Compound & Symmetry & System & Theory & Result \\
\hline
cubic AgAuTi$_6$ & Pm-3 & (111) face & DFT-r2SCAN & surface energy per unit area 2.17 J/m2 \\
orthorhombic F$_2$OSe & Ama2 & - & DFT-r2SCAN & volumetric mass density 3.26 g cm⁻³; decomposition energy ΔE$_d$ (compound minus competing phases) 28 meV atom⁻¹; cohesion energy 3.19 eV per atom \\
U3Rh4Ge4 & Immm & - & DFT-r2SCAN & V/N 18.9 Å3/atom \\
hexagonal Au$_2$Ga$_2$Sn & P6$_3$/mmc & - & DFT-r2SCAN & shear modulus 23 GPa; elastic modulus (E) 64 GPa \\